Computed values

* (0001)-oriented AlHf2N MAX phase surface: PET-MAD adsorption energy of whole H2O by a learned potential, which relaxed the structures -0.78 eV
* In27Bi25O (P1), (001) surface: PET-MAD adsorption energy of whole H2O by a learned potential, which relaxed the structures -0.43 eV
* (1011)-oriented Pt6Ni3Co2 surface (I4/mmm): PET-MAD adsorption energy of whole H2O by a learned potential, which relaxed the structures -0.70 eV